When a substitutional Cu impurity at the Fe site (8-fold site) in Fe3Al2Si in No. 164 (1/27 substitution) is calculated with GGA-PBEsol, the density of states N(E) averaged over approximately EF ± 0.4 eV is 0.890 states/eV per atom and the spin polarization around the Fermi energy is -22.94 %.

We ran vdW-DF-cx on the (100) facet of Y5Bi4Se in No. 87 (film thickness 14.5 Å) and found that its E_vac − EF is 3.40 eV.